Calculated properties

Crystal & Symmetry & System & expt. & Theory & Remark & Result \\
\hline
W$_{3}$O$_{8}$ & Pbam & - & W3O8 (monoclinic): formation enthalpy -2274 kJ/mol (298 K) & RPBE//rev-vdW-DF2 & not checked against measurements & formation enthalpy -1.94 eV per atom \\
SbH$_{3}$(ads) on clean Cu(111) & - & coverage 1.14 per nm², reacted: split into SbH2 (on Cu) and H (on Cu), 1 Sb-H bond opened & - & RPBE & the same calculation in r2SCAN+rVV10 missed its lab check; other products may be lower & reactive adsorption energy from the gas (negative if exothermic) -0.93 eV \\
gas-phase dissociative ionization e⁻ + RuCpCl(CO)2 → RuCl(CO)2 + Cp⁺ + 2 e⁻ & - & - & - & PBE0-D3(BJ)//ωB97X-D3(BJ) & not checked against measurements & E$_{th}$ (thermochemical, 0 K) 11.57 eV \\
extra Cu atom in amorphous fluorosilicate glass (SiOF) with 7% F & - & charge state +2, averaged over the lowest-energy site in each cell & - & r2SCAN & this method missed its lab check; the glass is a bond-switching model & separation of the copper atom from its closest neighbor 1.97 angstrom \\
clean Ru(0001) surface & - & HfCl4 adsorbed on a full inhibitor layer of methanesulfonic acid (bound by MeSO3H → CH3SO3* + ½ H2; 5.7 per nm²), A = 1.57 nm², P = 10 Pa & - & transition-state theory on r2SCAN+rVV10 & not checked against measurements; with estimated vibrations & log10 of the equilibrium fractional coverage of the molecular (non-dissociated) precursor state at 250 °C, ignoring its reactions 0.0 \\
HfO$_{2}$ (hafnium(IV) oxide) & P2$_{1}$/c & (010) face, baddeleyite structure, axes a < b < c, β = 100°, 15.5 Å slab, relaxed in the 1×1 cell, cut between atomic planes 0.08 Å apart, with O outermost on both sides, for the O atom 1.87 Å below the outermost atom & - & r2SCAN & may depend on the slab's thickness; the slab may have begun to change phase, so it may depend on the thickness & outward displacement from the ideal bulk position 0.35 angstrom; lateral atomic relaxation from the bulk-truncated position 0.27 angstrom; net Bader charge -1.37 e; closest O-Hf contact 2.122 angstrom \\
methylated amorphous SiO$_{2}$ as a model for SiOCH, with 2.8 Si–CH$_{3}$ nm⁻² and 1.4 OH nm⁻² & - & (tert-butylimido)tris(dimethylamido)tantalum adsorbed, surface cell area 1.45 nm² & - & optB88-vdW//r2SCAN+rVV10 & not checked against measurements; one patch of a glass that a learned potential made; the slab may have a lower form & non-dissociative adsorption energy (negative if bound) -1.28 eV \\
Ta at a Σ = 13 (510)[001] symmetric tilt GB in body-centred cubic Mo & - & 1 solute atom per 0.76 nm² & - & RPBE & the same calculation in r2SCAN missed its lab check & solute binding energy at the most stable site relative to a substitutional site in bulk Mo, negative if bound -0.35 eV \\
Al(CH$_{3}$CH(CH$_{2}$)CH$_{3}$)* → Al* + CH$_{3}$CH(CH$_{2}$)CH$_{3}$* on Al/Sc-terminated Al$_{3}$Sc(111) & - & - & - & harmonic transition-state theory on optB88-vdW//rev-vdW-DF2 & the same calculation in rev-vdW-DF2 missed its lab check on barriers & log10 k$_{fwd}$ (s⁻¹) at 200 °C 0.8; log10 k$_{fwd}$ (s⁻¹) at 300 °C 2.9; log10 k$_{fwd}$ (s⁻¹) at 400 °C 4.4; log10 k$_{b}$ (s⁻¹ per site, unit coverages) at 300 °C 6.0 \\
a-SiC:H with 42 at.% H (modeled as Si$_{40}$C$_{44}$H$_{60}$) & - & reaction Si-C + H2O → Si-OH + H-C of one molecule with one Si-C bond, at one 1.9 Å bond chosen for a low-lying TS, where the attacked Si has 4 C neighbors and the leaving C has 4 Si, at 86°, 121° and 122° to the bond & - & rev-vdW-DF2 on r2SCAN+rVV10 geometries & not checked against measurements; the glass is a bond-switching model & pre-reactive complex energy relative to the separated reactants (free molecule and empty glass) -0.20 eV \\
gas-phase HfCl homolysis to Hf and Cl & - & - & - & ωB97M-V//ωB97X-D3(BJ) & not checked against measurements; an atom's spin-orbit lowering may be too small & D_0 5.08 eV \\
amorphous In2O3 & - & O atom (bonded to 4 In; 3.96 Å from the defect) at interstitial H (charge +1; as a hydroxyl; nearest metals In at 2.6 Å, In at 2.6 Å, In at 2.7 Å, In at 3.1 Å and In at 3.3 Å) & - & r2SCAN & not checked against measurements; a learned potential made the glass; without the cell's charged background, about 0.2 eV higher per unit of positive charge; with the core hole its sign may differ & initial-state O 1s core-level shift (CLS) from the mean O binding energy in the defect-free film -0.22 eV; initial-state oxygen 1s core-electron binding energy minus that of the same atom without the defect -0.18 eV \\
OH/H-terminated Si(100)-(2×1) (one of each per dimer, all OH on the same side of the dimer row) & - & reaction OH* + BuSH → SBu* + H2O (BuSH = butanethiol), A = 1.18 nm², P = 10 Pa & - & transition-state theory on optB88-vdW//r2SCAN+rVV10 & not checked against measurements & −k$_{B}$ d ln k$_{des}$/d(1/T) of the gaseous product at 250 °C 0.41 eV; lg(k$_{des}$/s⁻¹) for gaseous product desorption, T = 250 °C 12.0 \\
a polycrystalline CsCl-type IrAl interconnect line with a 1 nm nonconducting liner & - & trench twice as deep as wide, 295 K, diffuse walls, grains as long as the conductor is wide & - & PBEsol + a Boltzmann-Landauer line model & not checked against measurements; some of the line model's inputs missed their lab checks; the grain boundaries' resistance may not be converged & per-length wire resistance in a 8 nm wide trench 17500 Ω/μm; per-length wire resistance in a 10 nm wide trench 7910 Ω/μm; per-length wire resistance in a 15 nm wide trench 2030 Ω/μm; per-length wire resistance in a 20 nm wide trench 806 Ω/μm; per-length wire resistance in a 50 nm wide trench 50.1 Ω/μm; per-length wire resistance in a 12 nm wide trench 4240 Ω/μm \\
SiH$_{3}$Cl on Si-terminated TiSi(210) (b < c < a setting) & - & - & - & rev-vdW-DF2 & this method missed its lab check on binding energies & Gibbs free energy change on adsorption (harmonic) at 200 °C and 10 Pa -0.19 eV; Gibbs free energy change on adsorption (harmonic) at 300 °C and 10 Pa 0.07 eV; Gibbs free energy change on adsorption (harmonic) at 400 °C and 10 Pa 0.33 eV \\
the gas-phase dissociative electron attachment e⁻ + Mo(allyl)(CO) → Mo(CO)⁻ + allyl & - & - & - & B2GP-PLYP-D3(BJ)//ωB97X-D3(BJ) & not checked against measurements; a ground state's spin is unsure; spin-contaminated & E$_{th}$ (thermochemical, 0 K) 2.58 eV \\
Co(acac)3 adsorbed on Co/Si-terminated CoSi(100) precovered with 15.4 Si per nm² & - & 1.56 nm² cell, acac: acetylacetonate & - & rev-vdW-DF2 & the surface itself rearranges; the layer is metastable & shortest Co–Si bond length between adsorbate and surface 2.86 angstrom; shortest C–Si bond length between adsorbate and surface 1.97 angstrom; shortest O–Si bond length between adsorbate and surface 1.82 angstrom; r$_{max}$(C–C), adsorbate-internal bonds 1.53 angstrom; maximum Co–O bond distance in the adsorbate 2.16 angstrom; maximum C–O bond distance in the adsorbate 1.46 angstrom \\
amorphous WSi$_{2}$ with one added Ir atom & - & seeded in the largest open-volume sites and relaxed, site-averaged & - & r2SCAN & a learned potential made the glass & Bader effective charge of Ir at the easiest hop's saddle, positive for electron loss -1.60 e; atoms-in-molecules (AIM) volume of Ir at the saddle of the easiest diffusion jump 20.4 Å³; atomic magnetic moment of Ir at the saddle of the minimum-barrier hop 0.0 μB; shortest interatomic distance to Ir at the saddle point of the minimum-barrier jump 2.33 angstrom \\
bare AlN (10$\bar{1}$0) substrate & - & Br atom (bonded to Al of the surface) of reacted HBr (split into Br (on Al) and H (on N)), θ = 1.08 nm⁻² & - & r2SCAN ΔSCF on r2SCAN+rVV10 geometries & not checked against measurements; other products may be lower & Br 3d5/2 binding energy shift relative to Br bonded to H in gas-phase HBr -3.72 eV; initial-state term of ΔE$_{B}$(Br 3d5/2) relative to Br attached to H in HBr gas -1.64 eV; final-state relaxation contribution to the Br 3d5/2 chemical shift from bromine bonded to hydrogen in the free HBr molecule -2.08 eV \\
adsorbed N$_{2}$ on Rh(111) with preadsorbed F at 11.9 atoms/nm² & - & supercell area of 1.01 nm² & - & r2SCAN+rVV10//rev-vdW-DF2 & the same calculation in rev-vdW-DF2 missed its lab check on clean surfaces; the slab's lower magnetic state isn't used & adsorption energy, with more negative values meaning stronger binding -0.63 eV; ΔE$_{ads}$ relative to the clean surface (positive = weaker adsorption) 0.13 eV \\
bare RuAl (110) substrate & - & C atom (in C2H6Al; bonded to 3 H and Al) of reacted AlHMe2 (split into C2H6Al (on Ru) and H (on Ru)), θ = 1.00 nm⁻² & - & r2SCAN+rVV10 & other products may be lower & interatomic distance between bonded C and H atoms 1.09 angstrom; interatomic distance between bonded C and Al atoms 1.95 angstrom; z coordinate relative to the highest non-hydrogen atom of the slab without adsorbate 3.9 angstrom \\
threefold-coordinated N with a dangling bond (bonded to three Ga) near the SiO$_{2}$/GaN(1$\bar{1}$00) interface & - & 0.7 Å into the GaN from interface 2, total charge 0, reaction: N• + H2 → N-H + H & - & r2SCAN+rVV10 & one path at one site in one model; not checked against measurements & energy change from the isolated neutral dangling bond and gaseous H$_{2}$ to the initial state -0.13 eV; energy of the transition state with respect to the neutral dangling bond plus free H$_{2}$ 0.05 eV; ΔE$_{FS}$ vs. DB⁰ + H$_{2}$(g) -0.48 eV; reaction energy ΔE$_{r}$ with non-interacting reactants and non-interacting products -0.31 eV \\
gas-phase ion-pair formation e⁻ + Se(NH2)(NEtMe) → Se(NH2)⁻ + NEtMe⁺ (rearranged) + e⁻ & - & - & - & ωB97M-V//ωB97X-D3(BJ) & not checked against measurements & E$_{th}$ (thermochemical, 0 K) 5.77 eV \\
gas-phase reaction Ga(OtBu)3 + H2O → Ga(OH)(OtBu)2 + tBuOH & - & - & - & transition-state theory on r2SCAN-D4//PBE0-D3(BJ) & not checked against measurements; the saddle lies below the separated products; the reactants first form a complex; the barrier from the reactants' complex may be much higher & decadic logarithm of the rate per molecule (s⁻¹) at T = 300 °C with 100 Pa of the co-reactant 6.3; decadic logarithm of the rate per molecule (s⁻¹) at T = 400 °C with 100 Pa of the co-reactant 5.8 \\
wurtzite zinc monoxide & P6$_{3}$mc & pair made of a nitrogen dopant on an oxygen site and interstitial hydrogen, charge 0, atom: N with 1 H at 1.03 Å and 4 Zn at 2.02 to 2.03 Å, part of the defect & - & r2SCAN & - & ground-state partial charge on nitrogen from Bader analysis -1.52 e \\
the gas-phase dissociative electron attachment e⁻ + Rh(MeCp)(cod) → Rh(cod) + MeCp⁻ & - & cod: 1,5-cyclooctadiene & - & r2SCAN-D4//ωB97X-D3(BJ) & not checked against measurements & E$_{th}$ (thermochemical, 0 K) 2.34 eV \\
LuNiC$_{2}$ & Amm2 & r²SCAN geometry, a < b < c setting & - & r2SCAN & the lattice has imaginary phonons at 295 K in one or more functionals & specific Sharvin conductance, (111) plane 0.433 ×10¹⁵ S/m² \\
gas-phase ligand-exchange reaction MoOCl$_{3}$ + AlI$_{3}$ → MoOCl$_{2}$I + AlClI$_{2}$ & - & - & - & ωB97X-D3(BJ) & - & length of the reacting Mo–Cl bond in the first reactant 2.24 angstrom; MBO of the reacting Mo–Cl bond in reactant 1 1.09; Mo partial charge in the first reactant (Hirshfeld scheme) 0.76 e; d(Al–I) of the reacting bond in the second reactant 2.43 angstrom; Al-I Mayer BO (reacting bond, reactant 2) 1.29; charge on the aluminum centre in the second reactant by Hirshfeld partitioning 0.35 e \\
first transition state in the aqueous oxidation of the Ge-Ge bond of GeH(OH)2-GeH3 (a cluster model of germanium) by HO2⁻ & - & 3 further explicit waters, etchant at 1 mol/L, multistep oxidation; at this point: Ge-O forms & - & ωB97M-V/SMD//B3LYP-D4 & - & Wiberg bond index of the Ge–Ge bond to the leaving group 0.94; charge of the central Ge in Knizia's intrinsic atomic orbital scheme 1.03 e; partial charge on the leaving germanium from intrinsic atomic orbital analysis 0.25 e; bond order (Wiberg) of the nascent Ge–O bond 0.14 \\
the reaction SiF2I* → SiFI* + F* on Si-terminated C49-TiSi2(021) (axes a < c < b) & - & - & - & rev-vdW-DF2 & this method missed its lab check; a pose with a barely broken bond is lower & activation barrier relative to the adsorbed reactant 0.64 eV \\
zincblende SiGe & - & nitrogen dopant on a silicon site, chemically ordered alloy, most stable configuration at every charge state & - & r2SCAN & not checked against measurements & transition level ε(+/0) measured from the VBM 0.21 eV; pressure coefficient of ε(+1/0) − E$_{V}$ 2 meV/GPa; pressure coefficient of the depth of the (+1/0) charge transition level below the conduction band edge -20 meV/GPa \\
twofold-coordinated N with a dangling bond (bonded to two Si) near the Si$_{4}$O$_{5}$N$_{2}$/Si(001) interface & - & 4.6 Å into the amorphous Si4O5N2 from interface 2, total charge 0, reaction: N• + H2 → N-H + H & - & LC-ωPBE + transition-state theory with a kT/h prefactor & one path at one site in one model; not checked against measurements & common logarithm of the zero-point-corrected back-reaction rate in s⁻¹ at 125 °C 1.1; common logarithm of the zero-point-corrected back-reaction rate in s⁻¹ at 400 °C 6.1 \\